Simulation summary

formula	system	theory	remark	result
SiH2Cl2 adsorbed on Mo(110)	-	RPBE//rev-vdW-DF2	the same calculation in rev-vdW-DF2 missed its lab check; some starts fell apart, so it may be short-lived	adsorption energy (negative if bound) -1.65 eV; formation energy (against HCl(g), SiH4(g) and H2(g)) -3.08 eV
amorphous In-Ga-Zn oxide (In:Ga:Zn = 5:1:6)	Zn atom (bonded to 4 O; 3.45 Å from the defect) at interstitial H (charge +1; as a hydroxyl; nearest metals In at 2.6 Å, In at 2.6 Å, In at 2.7 Å, In at 2.8 Å and Zn at 3.5 Å)	r2SCAN meta-GGA	not checked against measurements; a learned potential made the glass; includes a lasting rearrangement of the glass; without the cell's charged background, about 0.2 eV higher per unit of positive charge; with the core hole its sign may differ	initial-state Zn 1s binding-energy shift (relative to its element's mean in the defect-free film) -0.18 eV; initial-state Zn 1s binding-energy shift (relative to the same atom without the defect) -0.18 eV
CH₃N(C)CHCHN(CH₂)CH₂* → CH₂N(CH₂)CHCH* + CH₃NC* step on the Ni-terminated (100) facet of δ-Ni₂Si, indexed with b < a < c	-	rev-vdW-DF2	-	N-C distance in the transition state (breaking bond) 2.01 Å; magnitude of the transition state's imaginary frequency (rigid slab) 393 cm-1; net Bader charge on the adsorbate in the transition state -0.71 e; zero-point correction to the forward barrier -0.08 eV
Cu (111), bare	reaction Hf(NMe2)4 → Hf(NMe2)3* + NMe2* (Hf(NMe2)4 = tetrakis(dimethylamido)hafnium) at a full inhibitor layer of hexanethiol (bound by HexSH → C6H13S* + ½ H2; 6.1 per nm²), in-plane cell area 1.48 nm²	rev-vdW-DF2//r²SCAN+rVV10	not checked against measurements; a surface atom is drawn up, over an unknown barrier; from a constrained structure, not a true saddle; its electronic state is in doubt	transition-state energy (relative to the separated reactants) 3.28 eV; activation barrier (from the adsorbed state) 3.67 eV